formula & symmetry & system & method & remark & result \\
\hline
O interstitial near the Ge(001) interface with GeO2 & - & 0.6 Å into the amorphous GeO2 from interface 1, bonded to 2 Ge at charge 0, bonded to 2 Ge at charge -2 & HSE06 hybrid DFT & one site in one model; one charge is only metastable; the defect moves or rebonds away from this site; this method missed its lab check; includes rebonding & ΔQ (0/-2) 21.9 amu^½ Å \\
wurtzite AlN & P63mc & Hf on Al's site next to Zr on Al's site, in its lowest form at each charge & HSE06 hybrid DFT & not checked against measurements & ΔE^f (q = +1, EF = Ev, hydrostatic, ΔV/V0 = -1.5%) 358 meV; ΔE^f (q = +1, EF = Ev, hydrostatic, ΔV/V0 = +1.5%) -345 meV; E_form(ε_biax = -2%) − E_form(ε_biax = 0), (001) plane, q = +1, EF = EV 594 meV; E_form(ε_biax = +2%) − E_form(ε_biax = 0), (001) plane, q = +1, EF = EV -646 meV; formation enthalpy change of the defect in charge state +1 with uniaxial loading along [100] to -1% strain, preferred orientation, Fermi energy at the valence-band edge 79 meV; formation enthalpy change of the defect in charge state +1 with uniaxial loading along [100] to +1% strain, preferred orientation, Fermi energy at the valence-band edge -127 meV \\
SnO2 in non-crystalline form & - & one Ne atom, at one cell's lowest site, centred 1.49 Å from the nearest atom of the undisturbed glass, closest contact Ne to O 2.38 Å & PBE0-D3(BJ) on r2SCAN+rVV10 geometries & not checked against measurements; a learned potential made the glass; bonds of the glass change & ΔE_sol (free gas → dissolved state, negative if exothermic) 0.60 eV \\
one CO2 molecule on free-standing monolayer h-BN with a 13-atom hole (the three rings about one B) whose 9 rim atoms each carry one H & - & at the transition state for passing through & r2SCAN+rVV10 & within the noise & 5th highest harmonic vibrational frequency of the guest with the sheet fixed 81 cm-1; 6th highest harmonic vibrational frequency of the guest with the sheet fixed 54 cm-1; 7th highest harmonic vibrational frequency of the guest with the sheet fixed 44 cm-1; harmonic wavenumber of the guest with the sheet held still (8th highest mode, negative if imaginary) -48 cm-1; magnitude of the imaginary frequency along the path for a fixed sheet 72 cm-1 \\
a regular Si-Si bond near the interface of SiO2 on Si(001) (model 3) & - & 1.6 Å into the Si from interface 1, total charge 0, reaction: Si-Si + HCl → Si-Cl + H-Si & HSE06 + transition-state theory with a kT/h prefactor & one path at one site in one model; more than one step, with one saddle converged; not checked against measurements & lg(kf/s⁻¹), ZPE-corrected, at 125 °C -5.0; lg(kf/s⁻¹), ZPE-corrected, at 400 °C 2.6; log10 of the backward rate constant in s⁻¹, including ZPE correction, at 125 °C 1.4; log10 of the backward rate constant in s⁻¹, including ZPE correction, at 400 °C 6.3 \\
splitting of SiH3SiH2* into SiH3* and SiH2* on the silicon-terminated (110) face of Mo3Si already carrying 4.4 adsorbed chlorine atoms per square nanometer & - & 1.35 nm² cell & r2SCAN+rVV10//rev-vdW-DF2 & the same calculation in rev-vdW-DF2 missed its lab check on clean surfaces' barriers & reverse Ea relative to isolated adsorbed products 0.97 eV; coverage-induced shift of the transition-state energy from its clean-surface value, both relative to the gas phase -0.19 eV \\
hydroxylated α-cristobalite SiO2(101) (single silanols, 4.9 OH/nm²) & - & Sb atom (in I2Sb; bonded to 2 I, and to O of the surface) of the adsorbed product of the step O-H* + SbI3 → O-SbI2* + HI, coverage 0.61 per nm² & HSE06 ΔSCF on r2SCAN+rVV10 geometries & its lab check passed, but had no case like this; its calibration, in a metal, may not carry over; the product may have lower forms; less sure, as electrons probably drifted into a level that the hole pulls down & Sb 3d5/2 BE (vs. E_vac of the adsorbate-free surface, one-point calibration to experiment) 536.38 eV \\
rhombohedral Sb2Te3 & R-3m & Pd on Sb's site & r2SCAN+rVV10 with HSE06 band edges & a charge may not be stable; a lower state may be missing; a further charge may be stable; this method missed its lab check & q_min (lowest stable charge state) -3 e \\
amorphous In-Zn-O with In:Zn = 2:1 & - & O atom (bonded to 3 In; 3.64 Å from the defect) at an O vacancy with one H 2.5 Å away (charge -1; as H on metal; the missing O was bonded to 4 In; the metals nearest to the vacant site are In at 1.6 Å, In at 1.9 Å, In at 2.4 Å, In at 2.6 Å and Zn at 3.6 Å) & HSE06 on r2SCAN geometries & such values missed their lab check; a learned potential made the glass; it may ionize in a larger cell; metals trap two of the electrons, and in HSE06 such forms are almost never as stable as charge +1 & ¹⁷O quadrupole coupling C_Q (eQV_zz/h) 5.85 MHz \\
Si(100)-(2×1), with one F on each dimer atom & - & one impact of a neutral 25 eV Ne atom, incident along the normal, on a line that passes 1.31 Å from Si 2.5 Å below the top and 0.63 Å from Si 3.9 Å below the top, slab at 0 K, depths below the host's highest atom, negative above it & r2SCAN molecular dynamics & one trajectory, not a mean & kinetic energy of the projectile at t = 0.8 fs 24.99 eV; kinetic energy of the projectile at t = 5 fs 24.93 eV; kinetic energy of the projectile at t = 9.3 fs 24.72 eV; kinetic energy of the projectile at t = 13.5 fs 24.56 eV; kinetic energy of the projectile at t = 17.7 fs 24.62 eV; kinetic energy of the projectile at t = 22 fs 24.40 eV \\
bare TiN(100) surface & - & ordered monolayer of the thiol C11H25NS (R-SH → RS* + ½ H2, R = 11-aminoundecyl), 3.2 molecules per nm², 2 per cell & r2SCAN+rVV10 on rev-vdW-DF2 geometries & this kind of calculation missed its lab check; such changes were mostly too negative & work function shift ΔΦ on coating 0.02 eV \\
clean Ru(0001) & - & band of the antisymmetric Co-C stretch of CH bonded to two C and Co (one mode per cell) at the reacting site after the step CoCp(CO)2 → Co(C5H5)(CO)* + CO*, 1.0 nm² cell & rev-vdW-DF2 & not checked against measurements; the product may have lower forms & IIR per cell (E ⊥ surface) 0.0 km/mol \\
GaAs (F-43m) with Zr on 1.56% of the Ga sites (3.4×10²⁰ cm⁻³) & - & periodic array of neutral dopants, at the undoped r2SCAN lattice & r2SCAN meta-GGA & the same calculation in HSE06 missed its lab check; dopant states pin the Fermi level, so the carrier count is an estimate & optical effective mass change with SOC relative to the value without SOC (undoped host, rigid bands, equal electron count) 0.0 % \\
aqueous-phase scission of the silicon–oxygen bond in Si(OH)2F-OSiH3 (a molecular model for SiO2) by the HF2⁻ ion & - & 4 further explicit waters, etchant at 1 mol/L, an alternative to the lowest path found, associative path & r2SCAN-D4/SMD//B3LYP-D4 & this method missed its lab check & effective activation Gibbs energy at 25 °C (maximum rise above the lowest preceding minimum, reactants included) 30.4 kJ/mol \\
β-Si3N4(0001) with 6.0 NH2/nm² and 6.0 NH/nm² & - & band of the Mo-N stretch of N bonded to Mo and Si (mixed with the Si-N stretch of N bonded to Mo and Si; twist of NH2 bonded to two Si; one mode per cell) at the reacting site before the step N-MoF5* + N2H4 → N-MoF4(NHNH2)* + HF (earlier: MoF6 binds at N-H and loses F as HF; one surface proton had also moved), 1.5 nm² cell & DFT (PBEsol) & - & d_avg of the bonds involved in the stretching mode 1.784 Å \\
orthorhombic (Pca2_1) ZrO2(001) ferroelectric capacitor with Ti-terminated TiN(111) electrodes at zero bias & - & 8 cation planes thick, rock-salt TiN strained to fit the film, abrupt single-domain model, polarization counted from cubic fluorite, with 1/2 O removed and 1/2 N added for each outermost cation at its top interface, at the top electrode & r2SCAN+rVV10 & this method missed its lab check; a band edge is near the Fermi level in r2SCAN+rVV10, so carriers may spill into the film; electrons in the film probably pin an interface's barrier; includes any change in the interface's bonding & electron barrier change ΔΦn upon polarization switching (away from the electrode minus toward it) 0.77 eV \\
HCOOH* → HCOO* + H* on Ir(211) already carrying 12.8 × 10¹⁴ F adatoms/cm² & - & 1.09 nm² cell & RPBE//rev-vdW-DF2 & the barrier may be too high, as the path starts above the reactants' lowest state; the layer rearranges into a higher form than its reference, and a lower one may exist & transition-state energy relative to the adsorbed reactant 2.67 eV; reverse Ea relative to isolated adsorbed products 1.26 eV; transition-state level on the energy profile, with the gas-phase reactant as zero 2.44 eV; coverage-induced shift of the transition-state energy from its clean-surface value, both relative to the gas phase 2.71 eV \\
ZrCl4/H2S-precovered zinc-blende ZnS(110) (one H2S per top Zn, 33% split into SH and H) & - & coverage 0.82 per nm², intact & rev-vdW-DF2//r2SCAN+rVV10 & not checked against measurements; at best metastable, as a reacted form is lower in r2SCAN+rVV10 & ΔE_ads (negative means binding) -0.83 eV \\
clean Ni(100) & - & etch step CF4(g) → CF3 (on 3 Ni) + F (on 2 Ni) (CF4 breaking its C-F bond), 0.96 nm² cell & transition-state theory on rev-vdW-DF2//r2SCAN+rVV10 & not checked against measurements & log10 of the reaction rate per free site (s⁻¹) from the gas at 1 Torr and 25 °C -19.1; log10 of the reaction rate per free site (s⁻¹) from the gas at 1 Torr and 250 °C -9.2; log10 of the reaction rate per free site (s⁻¹) from the gas at 1 Torr and 600 °C -3.7; log10 of the rate coefficient in s⁻¹ for crossing the activation barrier from the adsorbed state, 25 °C -10.9 \\
clean W(110) & - & C atom (in C2H4; bonded to 2 H and C, and to 3 W of the surface) of the adsorbed product of the step Et* → CH2=CH2* + H* (earlier: Et is adsorbed alone), coverage 0.88 per nm² & PBEsol ΔSCF on r2SCAN+rVV10 geometries & its lab check passed, but had no case like this; the product may have lower forms & C 1s core-level binding energy (CLBE, Fermi-level reference, aligned to one measured peak) 284.75 eV \\
hydroxylated tetragonal SrTiO3(001) (SrO termination, reconstructed) with Sr-Sr bridging OH and lattice OH, after replacing 3.3 OH per nm² with Cl & - & removal of one surface atom as SrCl2(g), 1.21 nm² cell & r2SCAN+rVV10 & not checked against measurements; an upper bound & ΔE_rem (minimum over sites found, any ligands supplied by the surface) 4.41 eV \\
1.5×10²¹ cm⁻³ Pb-doped Si3Ge (P-4m2 host, Ge-site dopant fraction 12.5%) & - & ordered alloy, periodic array of neutral dopants, at the undoped r2SCAN lattice, no spin-orbit coupling & r2SCAN meta-GGA & not checked against measurements & impurity potential seen by electrons 0.20 eV from EC at a crystal momentum transfer of 1.14 Å⁻¹ (rms matrix element × V_cell) 48 eV Å³ \\
amorphous phase of In-Ga-Zn-O with 1:2:1 cation stoichiometry & - & O atom (bonded to 1 In, 2 Ga and 1 Zn; 3.22 Å from the defect) at an O vacancy holding one H (charge +1; as H on metal; the missing O was bonded to 1 In and 2 Ga; nearest metals Ga at 1.7 Å, In at 2.7 Å, Ga at 2.9 Å, Ga at 3.0 Å and Zn at 3.1 Å) & LAK on r2SCAN geometries & such values missed their lab check; a learned potential made the glass & ¹⁷O quadrupole coupling C_Q (eQV_zz/h) 1.54 MHz \\
cubic diamond (carbon) & - & molybdenum at a substitutional site, charge -1, spin 1/2, about D2d symmetry, nucleus: C with 3 C at 1.50 Å and 1 Mo at 1.86 Å, 1.86 Å from the atom with the most spin, mean of 4 alike & HSE06 hybrid DFT & - & isotropic HFCC for ¹³C -13.8 MHz; ¹³C anisotropic hyperfine parameter b (A∥ = a + 2b) 0.65 MHz; spin density integrated over the atom's Voronoi cell 0.019 electrons; s-projected spin magnetization within the atom's PAW sphere -0.002 electrons; spin-up minus spin-down p occupation in the atom's PAW sphere -0.012 electrons \\